Calculated properties

Within r2SCAN+rVV10, triclinic Cd₂CP₂O₆Cl₂·5H₂O (space group P-1, triclinic) is found to have a Cd 4d PDOS per atom integrated over occupied states of 10, a Cd 4d-band center vs. VBM (occupied states) of -5.76 eV, a H 1s PDOS per atom integrated over occupied states of 0.4, a H 1s-band center vs. VBM (occupied states) of -6.81 eV, a C 2p PDOS per atom integrated over occupied states of 2.8 and a C 2p-band center vs. VBM (occupied states) of -4.88 eV. Within r2SCAN, tetragonal BaPdAuIn₂ (space group P4/nmm, tetragonal) is found to have a Ba 5p PDOS per atom integrated over occupied states of 6.0, an occupied Ba 5p band center relative to the Fermi level of -13.74 eV, a Pd 4d PDOS per atom integrated over occupied states of 9.4, an occupied Pd 4d band center relative to the Fermi level of -2.90 eV, an Au 5d PDOS per atom integrated over occupied states of 9.6 and an occupied Au 5d band center relative to the Fermi level of -4.69 eV. Within r2SCAN+rVV10, C13H17N3OS (space group P-1) is found to have a N 2p PDOS per atom integrated over occupied states of 3.3, a N 2p-band center vs. VBM (occupied states) of -4.37 eV, a S 3p PDOS per atom integrated over occupied states of 3.8 and a S 3p-band center vs. VBM (occupied states) of -3.19 eV. Within r2SCAN+rVV10, trigonal Cs₂Ga₆Ge₃S₁₄ (space group P-3m1, trigonal) is found to have a Cs 5p PDOS per atom integrated over occupied states of 6.0, a Cs 5p-band center vs. VBM (occupied states) of -8.08 eV, a Ga 4s PDOS per atom integrated over occupied states of 1.0, a Ga 4s-band center vs. VBM (occupied states) of -8.13 eV, a Ga 4p PDOS per atom integrated over occupied states of 1.7 and a Ge 4s PDOS per atom integrated over occupied states of 1.5. Within r2SCAN+rVV10, RbAgGa2Br8 (space group P-3) is found to have a Ga 4p PDOS per atom integrated over occupied states of 1.6, a Br 4p PDOS per atom integrated over occupied states of 5.4 and a Br 4p-band center vs. VBM (occupied states) of -2.02 eV. Within r2SCAN, tetragonal Cu₂Au₄Zn (space group I4/mmm, tetragonal) is found to have a Cu 3d PDOS per atom integrated over occupied states of 9.8, an occupied Cu 3d band center relative to the Fermi level of -2.56 eV, an Au 5d PDOS per atom integrated over occupied states of 9.8, an occupied Au 5d band center relative to the Fermi level of -4.68 eV, a Zn 3d PDOS per atom integrated over occupied states of 10 and an occupied Zn 3d band center relative to the Fermi level of -7.81 eV. Within r2SCAN, YZnPO (space group R-3m) is found to have an Y 4d PDOS per atom integrated over occupied states of 1.4, an Y 4d-band center vs. VBM (occupied states) of -4.58 eV, a Zn 3d PDOS per atom integrated over occupied states of 10, a Zn 3d-band center vs. VBM (occupied states) of -7.48 eV, a P 3p PDOS per atom integrated over occupied states of 4.6 and a P 3p-band center vs. VBM (occupied states) of -3.03 eV. stillwellite-type strontium boroarsenate was studied in r2SCAN, where its B 2p PDOS per atom integrated over occupied states equals 1.1, its B 2p-band center vs. VBM (occupied states) equals -6.12 eV, its As 4s PDOS per atom integrated over occupied states equals 0.5, its As 4s-band center vs. VBM (occupied states) equals -9.06 eV, its As 4p PDOS per atom integrated over occupied states equals 1.2 and its As 4p-band center vs. VBM (occupied states) equals -5.18 eV. La6Cu6O17 (space group P312) was studied in r2SCAN, where its O 2p PDOS per atom integrated over occupied states equals 4.8 and its occupied O 2p band center relative to the Fermi level equals -2.83 eV. Within r2SCAN+rVV10, monoclinic Pd₂RhTe₆ (space group C2/m, monoclinic) is found to have a Te 5p PDOS per atom integrated over occupied states of 4.1 and an occupied Te 5p band center relative to the Fermi level of -3.23 eV. Lu(CO3)(OH) (space group P212121) was studied in r2SCAN, where its Lu 5d PDOS per atom integrated over occupied states equals 1.1, its Lu 5d-band center vs. VBM (occupied states) equals -3.36 eV, its Lu 4f PDOS per atom integrated over occupied states equals 14, its Lu 4f-band center vs. VBM (occupied states) equals -1.87 eV, its H 1s PDOS per atom integrated over occupied states equals 0.3 and its H 1s-band center vs. VBM (occupied states) equals -4.79 eV. Within r2SCAN, LiYbPb (space group P-6m2) is found to have a Pb 6p PDOS per atom integrated over occupied states of 3.2 and an occupied Pb 6p band center relative to the Fermi level of -1.68 eV.